DFT results

With kinetic Monte Carlo on r²SCAN (VASP), we obtain for O adsorbed on monolayer Rh on Ru(0001) after exposure to 250 L of O2 at 200 K an O_ads coverage of 0.37 ML. With HSE06+SOC, we obtain for Sn in a void of the film (site 2, with 3 Ti and 6 Si as neighbours) at a contact of amorphous Ti0.50Si0.50 on Si, wide sample 7 an impurity segregation energy from the bulk of 0.24 eV and a change in electron Schottky barrier height of 0.029 eV. Calculations on wide sample 3 of the contact of amorphous Ti0.50Si0.50 on silicon with Si replaced by Al at plane 5, site 3 (4 Si neighbours) with r²SCAN (our DFT code, on VASP's structure) yield an impurity segregation energy from the bulk of -0.75 eV and a change in electron Schottky barrier height of 0.377 eV. With r²SCAN (VASP, relaxed, k points: 4), we obtain for the B-doped a-Ti0.50Si0.50/Si contact (sample 7, dopant on Si site 11 in the film, coordination 7 Ti + 2 Si) an impurity segregation energy from the bulk of -0.42 eV, a change in electron Schottky barrier height of -0.046 eV and an excess volume introduced by the dopant of -12.6 Å³. Calculations on the Ga(SiH3) + H3Si–SiH3 insertion reaction with CCSD(T) at the basis limit yield an insertion barrier ΔE‡ of 56.91 kJ mol⁻¹, a net energy change from reactants to products of -98.79 kJ mol⁻¹ and an attacker singlet/triplet gap of 154.86 kJ mol⁻¹. With a tunnelling model on HSE06+SOC, we obtain for the As-doped a-Ti0.50Si0.50/Si contact (sample 6, dopant on Si site 11 in the film, coordination 5 Ti + 2 Si) a log10(contact resistivity in ohm-cm²) of -9.19. With HSE06 (CP2K, on a learned potential's structure, mesh: 2), we obtain for the Pb hop along O–Ge_Si–O at Si(111)/SiO2 (model B, site 1, Ge at the Si⁴⁺ position, θ(Si–O–Si) = 124°, 143°) a formation energy with the atom's chemical potential taken in crystalline Si of 0.95 eV. With HSE06+SOC, we obtain for the In-doped a-Mo0.33Si0.67/Si contact (sample 3, dopant on Si site 1 in the film, coordination 2 Mo + 2 Si) an impurity segregation energy from the bulk of -2.23 eV and a change in electron Schottky barrier height of -0.273 eV.